Computed values

## disilicon dinitride oxide(110) [Cmc21], 18.9 Å film
SCAN results
CBM depth below vacuum: 2.80 eV

## W3Mo5N8 [Cm], neutral N-site vacancy (V_N) (site 6 of 6), 32-atom cell, from the pure elements
r²SCAN+SOC results
remark: doubtful: it includes the strain energy of another functional's geometry
E_f: 2.20 eV

## BaSrSnTiO6 [Pmmm]
rigid-ion Morse (force field) results
bulk elastic modulus: 160 GPa

## Ga4TeSeS2, ultrathin sheet
PBEsol results
CBM depth below vacuum: 3.85 eV